one O2 molecule on an unsupported monolayer of h-BN perforated by an N-centred four-atom vacancy cluster with 6 singly H-capped rim atoms (at the top of the permeation barrier) was studied in r²SCAN+rVV10, where its highest harmonic normal-mode frequency of the guest with all host atoms fixed equals 1509 cm^-1, its harmonic wavenumber ν̃ of the 2nd highest guest mode (rigid membrane) equals 281 cm^-1, its harmonic frequency of the adsorbate's 3rd highest mode (substrate held fixed) equals 276 cm^-1, its adsorbate harmonic frequency with the sheet frozen (4th highest mode) equals 159 cm^-1 and its adsorbate harmonic frequency with the sheet frozen (5th highest mode) equals 144 cm^-1.
Within r²SCAN+rVV10, one S atom on free-standing monolayer 1H-MoS2 with O in place of one S of the upper face (from-above landing site) is found to have a highest harmonic normal-mode frequency of the guest with all host atoms fixed of 454 cm^-1 and a harmonic wavenumber ν̃ of the 2nd highest guest mode (rigid membrane) of 111 cm^-1.
Within r²SCAN+rVV10, a single P atom interacting with a perfect free-standing monolayer of 1H-WSe2 (atom at the site where it lands) (remark: within the noise) is found to have a harmonic wavenumber ν̃ of the 2nd highest guest mode (rigid membrane) of 95 cm^-1 and a harmonic frequency of the adsorbate's 3rd highest mode (substrate held fixed) of 61 cm^-1.